Calculated properties

monoclinic hafnium(IV) oxide in P2₁/c, (S_O–Va_O) defect complex, charge +1, spin 1/2, on the O site with 3 Hf at a mean 2.08 Å and the O site with 3 Hf at a mean 2.08 Å, about C1 symmetry, nucleus: Hf with 6 O at 2.03 to 2.28 Å and 1 S at 2.50 Å, 5.95 Å from the atom with the most spin by HSE06 -> atomic spin population (Voronoi partitioning) 0.025 electrons, s-orbital spin population in the atom's PAW sphere 0.001 electrons, net p-electron spin within the atom's projector augmented-wave sphere 0.002 electrons, integrated d spin density inside the atomic PAW sphere 0.016 electrons
elemental silicon (Si), (Bi_Si–Siᵢ) defect complex, charge 0, spin 1/2, about Cs symmetry, nucleus: Si with 4 Si at 2.35 to 2.43 Å, 3.24 Å from the atom with the most spin, mean of 2 alike by DD-PBE0 on HSE06 geometries -> atomic spin population (Voronoi partitioning) 0.027 electrons
4H-carborundum, Siᵢ center, 4H polytype, charge +1, spin 1/2, about C1 symmetry, nucleus: Si with 4 C at 1.82 to 2.02 Å and 1 Si at 2.36 Å, with the most spin by DD-PBE0 on HSE06 geometries (remark: this charge is never the stable one; probably depends on the cell's size; sensitive to the k-mesh) -> atomic spin population (Voronoi partitioning) 0.067 electrons
hafnium zirconate (HfZrO₄) in Pc, (Al_Hf–Ta_Hf) defect complex, polar orthorhombic phase, Hf and Zr in alternate (001) planes, charge +1, spin 1/2, about C1 symmetry, nucleus: Hf with 7 O at 2.05 to 2.27 Å, 3.72 Å from the atom with the most spin by HSE06 -> atomic spin population (Voronoi partitioning) -0.001 electrons, integrated d spin density inside the atomic PAW sphere -0.001 electrons
hexagonal lanthanum sesquioxide in P-3m1, (Si_La–Oᵢ) defect complex, charge +2, spin 1/2, about Cs symmetry, nucleus: La with 8 O at 2.31 to 3.20 Å, 2.59 Å from the atom with the most spin, mean of 2 alike by r²SCAN on HSE06 geometries -> atomic spin population (Voronoi partitioning) -0.001 electrons
indium monophosphide (InP), (Mg_In–P_In) defect complex, charge 0, spin 1/2, about C1 symmetry, nucleus: In with 4 P at 2.54 to 2.61 Å, 6.43 Å from the atom with the most spin by PBEsol on HSE06 geometries -> atomic spin population (Voronoi partitioning) 0.018 electrons